Within dielectric-dependent PBE0, an a-Si2Ta2O9/GaAs stack (remark: a learned potential made the glass; this method failed its lab check) is found to have a computed insulator band gap of 6.757 eV.
an a-Si0.7Ge0.3O2/4H-SiC stack was studied in dielectric-dependent PBE0 (remark: a learned potential made the glass), where its computed insulator band gap equals 8.155 eV.
an a-Si0.6B0.4O1.8/ML WS2 stack was studied in dielectric-dependent PBE0 (remark: a learned potential made the glass; this method failed its lab check), where its computed insulator band gap equals 10.394 eV.
Within dielectric-dependent PBE0, an a-Hf0.6La0.4O1.8/GaN stack (remark: a learned potential made the glass) is found to have a computed insulator band gap of 5.833 eV.
amorphous ScTaO4 on GaN was studied in dielectric-dependent PBE0 (remark: a learned potential made the glass), where its computed insulator band gap equals 5.745 eV.
an a-Sc0.7Ta0.3O1.8/Si stack was studied in dielectric-dependent PBE0 (remark: a learned potential made the glass; this method failed its lab check), where its computed insulator band gap equals 5.849 eV.
Within dielectric-dependent PBE0, an a-Al0.7Ti0.3O1.65/Ge stack (remark: a learned potential made the glass; this method failed its lab check) is found to have a computed insulator band gap of 6.057 eV.
an a-Al0.6Zr0.4O1.7/Si stack was studied in dielectric-dependent PBE0 (remark: a learned potential made the glass; this method failed its lab check), where its computed insulator band gap equals 6.637 eV.
Within dielectric-dependent PBE0, an a-CaZrO3/Ge stack (remark: a learned potential made the glass; this method failed its lab check) is found to have a computed insulator band gap of 5.852 eV.
an a-Al0.7Ta0.3O1.8/ML MoTe2 stack was studied in dielectric-dependent PBE0 (remark: a learned potential made the glass; this method failed its lab check), where its computed insulator band gap equals 6.644 eV.
an a-Hf0.9Mg0.1O1.9/Ge stack was studied in dielectric-dependent PBE0 (remark: a learned potential made the glass; this method failed its lab check), where its computed insulator band gap equals 5.992 eV.
Within dielectric-dependent PBE0, an a-MgO/InP stack (remark: a learned potential made the glass; this method failed its lab check) is found to have a computed insulator band gap of 5.660 eV.
Within dielectric-dependent PBE0, an a-Hf0.8Al0.2O1.9/ML MoTe2 stack (remark: a learned potential made the glass; this method failed its lab check) is found to have a computed insulator band gap of 6.390 eV.
an a-Zr0.7Si0.3O1.22N0.52/Ge stack was studied in dielectric-dependent PBE0 (remark: a learned potential made the glass; this method failed its lab check), where its computed insulator band gap equals 4.313 eV.
Within dielectric-dependent PBE0, amorphous Al0.5Si0.5O0.39N0.91 on GaN (remark: a learned potential made the glass) is found to have a computed insulator band gap of 4.910 eV.
an a-Ga0.7Al0.3O1.5/Si stack was studied in dielectric-dependent PBE0 (remark: a learned potential made the glass; this method failed its lab check), where its computed insulator band gap equals 5.377 eV.